First-principles data

1. amorphous phase of In-Ga-Zn-O with 4:2:3 cation stoichiometry, In atom (bonded to 6 O; to 5 O without the defect; 3.67 Å from the defect) at an O vacancy holding two H (charge 0; as two H on metals; the missing O was bonded to 1 In, 1 Ga and 2 Zn; nearest metals Ga at 1.6 Å, Zn at 1.9 Å, In at 2.5 Å, Zn at 2.7 Å and Zn at 3.4 Å): r²SCAN (remark: such values missed their lab check, which had only other elements; a learned potential made the glass) quadrupole coupling C_Q of ¹¹⁵In 354 MHz, field-gradient asymmetry η 0.49
2. aqueous cleavage of the Si-O bond of Si-OH at a corner of the cube Si8O12, whose other corners bear H (a cluster model of SiO2) by HF, 3 further explicit waters, etchant at 1 mol/L, associative path: ωB97M-V/C-PCM//B3LYP-D4 (remark: this method missed its lab check) Gibbs energy of the first transition state relative to the separated reactants (Si-F forms and 2 H transfers, 25 °C) 78.0 kJ/mol, Gibbs energy of the first intermediate relative to the separated reactants (adduct, 25 °C) 66.9 kJ/mol, Gibbs energy of the second transition state relative to the separated reactants (2 H transfers, 25 °C) 74.5 kJ/mol, Gibbs energy of the second intermediate relative to the separated reactants (adduct, 25 °C) 48.4 kJ/mol
3. a-Ga2O3, one Ne atom, at one cell's bottleneck, in a ring of 4 Ga and 4 O atoms, centred 2.03 Å from the nearest atom of the undisturbed glass, closest contact Ne to O 2.20 Å: r2SCAN+rVV10 (remark: not checked against measurements; a learned potential made the glass) barrier to permeation (highest point of the easiest path through the glass, relative to the free gas) 2.20 eV, barrier to diffusion (highest point of the easiest path through the glass, relative to the lowest site) 1.91 eV, zero-point correction to the barrier to permeation 0.05 eV
4. Si3H8* dissociation to SiH3SiH2SiH2* and H* on the Ni/Si-terminated NiSi(111) surface at a preadsorbed CO coverage of 8.6 nm⁻², 1.16 nm² cell: rev-vdW-DF2 (remark: not checked against measurements; the surface itself rearranges; the layer rearranges into a higher form than its reference, and a lower one may exist) reaction energy (each species adsorbed separately) -0.52 eV
5. hydroxyl-covered wurtzite-type ZnO(0001) bearing 5.6 bridge-bonded OH groups per square nanometer, surface O atom (bonded to Zn, and to Sn of the adsorbate; accepting an H bond from O; 0.5 Å above the adsorbate-free surface's top heavy atom) beside the adsorbed product of the step O-Sn(NMe2)3* + H2O → O-Sn(NMe2)2(OH)* + HNMe2 (earlier: Sn(NMe2)4 binds at O-H and loses NMe2 as HNMe2), coverage 0.92 per nm²: r2SCAN ΔSCF on r2SCAN+rVV10 geometries (remark: its lab check passed, but had no case like this; the slab has an unscreened polarization field; the slab's own field lowers the top's lines by roughly 0.2 eV against the substrate's; the product may have lower forms) core-level O 1s binding energy (from the vacuum level of the adsorbate-free surface, calibrated to one measured line) 532.20 eV, core-level O 1s binding-energy shift (relative to the substrate's own line) -1.08 eV, initial-state part of the O 1s shift (relative to the substrate's own line) -1.15 eV
6. ruthenium interstitial in amorphous Ge2As3Se5, mean over cells' lowest sites: r²SCAN (remark: not checked against measurements; a learned potential made the glass; the guest binds to a flaw of the glass in some cells; charge or spin leaves the guest in some cells; a charge between them is left out, as it didn't stay on the guest; inside a band) transition level above valence band (+4/+2) -0.50 eV
7. bare Au(111) substrate, ordered monolayer of the carboxylic acid C12H25NO2 (R-COOH → RCOO* + ½ H2, R = 11-aminoundecyl): optB88-vdW on rev-vdW-DF2 geometries (remark: not checked against measurements; without the herringbone reconstruction; a small difference, which magnifies errors) reaction energy per added molecule (on going from 3.92 to 4.58 per nm², negative if favourable) -1.3 eV, reaction energy per added molecule (on going from 4.58 to 5.49 per nm², negative if favourable) -1.9 eV
8. cubic CoSi2 [#225], vacancy-mediated Os diffusion, on Co's site, paired with a vacancy of Co: PBEsol on r2SCAN geometries (remark: the same calculation in r2SCAN missed its lab check; an upper bound) activation energy of diffusion at a fixed vacancy concentration 2.07 eV
9. 2H-MoTe2 (P63/mmc) with Nb on 4.17% of the Mo sites (5.4×10²⁰ cm⁻³), bulk layered crystal, periodic array of neutral dopants, at the undoped r2SCAN+rVV10 lattice, no spin-orbit coupling: LAK on r2SCAN+rVV10 geometries (remark: not checked against measurements) energy of the conduction valley at K relative to the band edge (undoped host) 0.172 eV, change on doping in the energy of the conduction valley at K relative to the band edge 0.015 eV, depth of the valence valley at K below the valence band edge (undoped host) 0.025 eV, change on doping in the depth of the valence valley at K below the valence band edge -0.017 eV
10. gas-phase dissociation NiH(dmamp)⁺ → NiH⁺ + dmamp, dmamp: 1-dimethylamino-2-methyl-2-propoxo: ωB97M-V//ωB97X-D3(BJ) (remark: not checked against measurements) dissociation energy at 0 K 4.26 eV
11. amorphous In-Ga oxide (In:Ga = 1:1), In atom (bonded to 5 O and 1 H; to 6 O without the defect; 2.14 Å from the defect) at an O vacancy holding one H (charge -1; as H on metal; the missing O was bonded to 3 In and 1 Ga; nearest metals Ga at 1.5 Å, In at 2.4 Å, In at 2.4 Å, In at 2.5 Å and Ga at 3.6 Å): LAK on r2SCAN geometries (remark: such values missed their lab check, which had only other elements; a learned potential made the glass; it may ionize in a larger cell; metals trap two of the electrons, and in HSE06 such forms are almost never as stable as charge +1) quadrupole coupling C_Q of ¹¹⁵In -460 MHz
12. Re/Zn(0001) (single adatom): transition-state theory on PBEsol with r2SCAN+rVV10's prefactor (remark: the same calculation in r2SCAN+rVV10 missed its lab check on barriers; functionals disagree on its spin) rate per path of hopping in the easiest direction (25 °C) 1.1e-07 s⁻¹, rate per path of hopping in the easiest direction (100 °C) 0.0010 s⁻¹, rate per path of hopping in the easiest direction (250 °C) 31 s⁻¹, rate per path of hopping in the easiest direction (400 °C) 9700 s⁻¹
13. cubic ScAl [#221], freestanding nanowire (growth direction [111], diameter 0.58 nm), 8 atoms per repeat, as Al4Sc4, 300 K, current along the wire: RPBE on rescaled r2SCAN geometries (remark: not checked against measurements; partly reconstructed from the ideal cut; very sensitive to the Fermi level) ballistic conductance 1.40 G₀, ballistic conductance per cross-sectional area 0.403 ×10¹⁵ S/m², ratio to the bulk's ballistic conductance per area 1.05, ratio to the bulk's conductivity (at the same constant relaxation time) 0.761, share of the ballistic conductance in the majority spin channel 53 %
14. aqueous-phase silicon–nitrogen bond hydrolysis assisted by H3PO4 in silicon nitride modeled as the SiF3-NHSiF3 cluster, 3 further explicit waters, etchant at 1 mol/L, associative path: PBE0-D3(BJ)/SMD//B3LYP-D4 (remark: this method missed its lab check; ωB97M-V's Si-N barriers are far below those from measured etch rates) Gibbs energy barrier at 25 °C (largest rise from the reactants or any minimum reached first) 43.5 kJ/mol, log10 of the Eyring rate per bond in s⁻¹ (25 °C, 1 mol/L of etchant) 5.2
15. amorphous phase of In-Ga-Zn-O with 3:1:1 cation stoichiometry, O atom (bonded to 1 In, 1 Ga and 2 Zn; 3.67 Å from the defect) at an O vacancy with one H 4.0 Å away (charge -1; as H on metal; the missing O was bonded to 2 In and 2 Zn; the metals nearest to the vacant site are Ga at 1.6 Å, In at 1.6 Å, Zn at 2.1 Å, Ga at 3.2 Å and Zn at 3.4 Å): r²SCAN (remark: such values missed their lab check; a learned potential made the glass; it may ionize in a larger cell; metals trap two of the electrons, and in HSE06 such forms are almost never as stable as charge +1) quadrupole coupling C_Q of ¹⁷O -2.56 MHz, field-gradient asymmetry η 0.34
16. Ni substituting for Al at the Σ5 (310)[001] symmetric tilt grain boundary in L12 Al3Sc, one solute atom per 1.06 nm²: RPBE (remark: not checked against measurements) Rice-Wang change in the work of separation per solute atom (negative if embrittling) (solute at its most stable site on either fracture surface) 0.41 eV
17. amorphous phase of In-Ga-Zn-O with 2:3:1 cation stoichiometry, O atom (bonded to 1 Ga and 2 Zn at 1.79 to 1.97 Å), defect-free, quenched sample 4: r²SCAN (remark: such values missed their lab check; a learned potential made the glass) quadrupole coupling C_Q of ¹⁷O 5.50 MHz, field-gradient asymmetry η 0.61
18. reaction AlH2(acac)* → AlH2* + acac* on Al/Cu-terminated θ-CuAl2(101), acac: acetylacetonate: RPBE//rev-vdW-DF2 (remark: DFT didn't follow the whole path) activation barrier from the adsorbed reactant 0.68 eV, energy of the transition state relative to the gas-phase reactant 0.76 eV
19. amorphous phase of In-Ga-Zn-O with 3:2:1 cation stoichiometry, O atom (bonded to 2 In and 1 Ga at 1.86 to 2.09 Å), defect-free, quenched sample 6: r²SCAN (remark: such values missed their lab check; a learned potential made the glass) quadrupole coupling C_Q of ¹⁷O 4.90 MHz, field-gradient asymmetry η 0.32
20. Ga-Zn-O in the amorphous phase (Ga:Zn at. ratio 2:1), Ga atom (bonded to 4 O; 3.36 Å from the defect) at an O vacancy holding two H (charge 0; as two H on metals; the missing O was bonded to 2 Ga and 1 Zn; nearest metals Ga at 2.0 Å, Zn at 2.0 Å, Ga at 2.3 Å, Ga at 3.2 Å and Ga at 3.2 Å): r²SCAN (remark: not checked against measurements; a learned potential made the glass; with the core hole its sign may differ) initial-state Ga 1s binding-energy shift (relative to its element's mean in the defect-free film) 0.45 eV, initial-state Ga 1s binding-energy shift (relative to the same atom without the defect) 0.26 eV
21. reaction MoO2(acac)2* → MoO2(CH3C(O)CHC(CH2)O)(acac)* + H* on Mo(321) precovered with 7.8 O per nm², 1.67 nm² cell, acac: acetylacetonate: r2SCAN+rVV10//rev-vdW-DF2 (remark: the same calculation in rev-vdW-DF2 missed its lab check on clean surfaces' barriers; the clean surface was searched harder than the layer; it binds differently on the clean surface) energy of the transition state less that on the clean surface, both relative to the gas 3.65 eV
22. the aqueous cleavage of the Si-Si bond of SiHF-Si on an edge of a ten-atom cage cut from silicon and capped with H, as on a (100) face (a cluster model of silicon) by acid hydrolysis with H3O⁺, 3 further explicit waters, etchant at 1 mol/L, an alternative to the lowest path found, direct path with no adduct: r2SCAN-D4/SMD//B3LYP-D4 (remark: this method missed its lab check; probably too high, as the hydronium must stay beside the bond) Gibbs energy barrier at 25 °C (largest rise from the reactants or any minimum reached first) 147.2 kJ/mol
23. gaseous TeMe(vinyl), name: methyl(vinyl)tellurium: G0W0@ωB97X-D3(BJ)//ωB97X-D3(BJ) (remark: not checked against measurements) binding energy of occupied level 8 (counted from the highest, with levels of like energy grouped) 15.7 eV, binding energy of occupied level 9 (counted from the highest, with levels of like energy grouped) 17.9 eV, binding energy of occupied level 10 (counted from the highest, with levels of like energy grouped) 19.9 eV, binding energy of occupied level 11 (counted from the highest, with levels of like energy grouped) 23.0 eV, binding energy of occupied level 12 (counted from the highest, with levels of like energy grouped) 24.4 eV
24. HfZrO4 [Pc], Al on Zr's site next to Y on Hf's site, polar orthorhombic phase, Hf and Zr in alternate (001) planes, charge -2: r²SCAN (remark: such values missed their lab check) initial-state O 1s binding-energy shift from the perfect crystal (one atom 1.0 Å from the defect's centre) -0.84 eV, initial-state O 1s binding-energy shift from the perfect crystal (one atom 1.8 Å from the defect's centre) -0.40 eV, initial-state O 1s binding-energy shift from the perfect crystal (one atom 2.4 Å from the defect's centre) -0.55 eV, initial-state O 1s binding-energy shift from the perfect crystal (one atom 2.7 Å from the defect's centre) -0.47 eV, initial-state O 1s binding-energy shift from the perfect crystal (one atom 2.8 Å from the defect's centre) -0.62 eV, initial-state O 1s binding-energy shift from the perfect crystal (one atom 3.0 Å from the defect's centre, the lower in value of 2 sorts there) -0.50 eV
25. wurtzite GaN, substitutional As impurity at the N site neighboring a missing N atom, net spin 0 μB at charge +1 and 1 μB at charge 0, in a metastable form at charge +1: HISS (remark: such values missed their lab check) emission width at 0 K (hole capture at charge 0) 0.41 eV
26. Sn/Ni(111) (single adatom): r2SCAN+rVV10 (remark: this method missed its lab check on metal adatoms) adsorption energy from the free atom (negative if bound) -4.461 eV
27. h-BN [P63/mmc], Mg on B's site next to N on B's site, at the measured lattice, charge +2, spin 1/2, about C1 symmetry, nucleus: B with 3 N at 1.43 to 1.46 Å, 1.43 Å from the atom with the most spin: r2SCAN on HSE06 geometries quadrupole coupling eQVzz/h of ¹¹B 3.69 MHz, net spin on the atom (in its Voronoi cell) 0.002 electrons
28. WSe2 monolayer on a polar CuBiP2Se6 monolayer, 2×2 on 1×1 cells, the polar layer strained to fit, the polar layer's dipole away from WSe2, which lies on its side without the Cu: r2SCAN+rVV10 (remark: not checked against measurements) interlayer binding energy 16.14 meV/Å², interlayer spacing between the facing atomic planes 3.440 Å, electrostatic potential step (vacuum above minus below) -0.277 V, electron transfer from the polar layer to WSe2 0.05 ×10¹² cm⁻²
29. m-ZrO2, substitutional Ir impurity at the Zr site, charge -2, spin 1/2, about C1 symmetry, nucleus: Zr with 7 O at 2.05 to 2.34 Å, 3.63 Å from the atom with the most spin: HSE (remark: hardly checked against measurements for such a metal; this charge is never the stable one; the isotropic part is numerically unsure by about 3 MHz; the isotropic part lacks core polarization) principal ⁹¹Zr hyperfine value (smallest in size) -9.93 MHz, principal ⁹¹Zr hyperfine value (middle in size) -10.1 MHz, principal ⁹¹Zr hyperfine value (largest in size) -14.2 MHz
30. the reaction Ru(acac)3* → Ru(acac)2* + acac* on Ru(0001) precovered with 5.0 CH3 per nm², 1.59 nm² cell, acac: acetylacetonate: r2SCAN+rVV10//rev-vdW-DF2 (remark: the same calculation in rev-vdW-DF2 missed its lab check on clean surfaces' barriers; the barrier may be too high, as the path starts above the reactants' lowest state; a lower path may have been missed) activation barrier from the adsorbed reactant 2.11 eV, energy of the transition state relative to the gas-phase reactant 0.48 eV
31. amorphous phase of In-Ga-Zn-O with 4:1:1 cation stoichiometry, O atom (bonded to 2 In and 1 Zn at 2.00 to 2.11 Å), defect-free, quenched sample 6: HSE06 on r2SCAN geometries (remark: such values missed their lab check; a learned potential made the glass) quadrupole coupling C_Q of ¹⁷O 3.70 MHz
32. cubic MgO [#225], substitutional C impurity at the O site, charge -2: HSE06 (partly with r2SCAN force constants) + T-matrix (remark: not checked against measurements; the defect's scattering is probably a little low; a charged defect's resonance can depend on the cell's size) lowest resonant phonon-scattering frequency (sharp or broad, from the scattering phase shifts) 7.1 THz